First-principles data

Q: What does DFT (r2SCAN) give for the LaReBeB3 (131) surface (space group Cmmm)?
A: The surface energy is 1.78 J/m2.

Q: What does r2SCAN+rVV10 give for kesterite Ag2CdSnSe4?
A: The volume is 27.6 Å³/atom.

Task: estimate the DFT (r2SCAN) result for Mg26O25 (space group P4/mmm).
Answer: volume 9.5 Å³/atom

Task: estimate the DFT (r2SCAN) result for the Pd4Pt4Bi (110) surface (space group I4/mmm).
Answer: work function 4.51 eV

Task: estimate the hybrid DFT (HSE06) result for Cs3AuI2 (space group Amm2).
Answer: calculated least direct gap 3.22 eV

Q: What does hybrid DFT (HSE06) give for Sr3SnO (space group R-3m)?
A: The calculated least direct gap is 0.97 eV and the calculated band gap with spin-orbit coupling is 0.85 eV.

Q: What does DFT (r2SCAN) give for CsNa3C24 (space group P-6m2)?
A: The net magnetic moment is 0.00 μB/atom.

Q: What does hybrid DFT (HSE06) give for La5YSc3Al6HfO23N (space group C2)?
A: The calculated least direct gap is 3.96 eV, the calculated band gap with spin-orbit coupling is 3.93 eV, the density is 5.36 g/cm³ and the energy above competing phases is 26 meV/atom.

Task: estimate the DFT (r2SCAN) result for the SrLa2Se4 (112) surface (space group I-42d).
Answer: surface energy 0.64 J/m2

Q: What does derived from HSE06, and from the study of self-trapping (r2SCAN, with the carrier's self-interaction removed), with any spin-orbit correction give for KAgY2F8 (space group P2_1/m)?
A: The calculated band gap, with any spin-orbit shift, less the depth of the self-trapped hole's level is 1.68 eV.

Task: estimate the DFT (r2SCAN) result for Ge6N7 (space group P6/m).
Answer: formation energy 0.03 eV/atom

Task: estimate the DFT (r2SCAN) result for TiWO5 (space group P4/n).
Answer: formation energy -2.67 eV/atom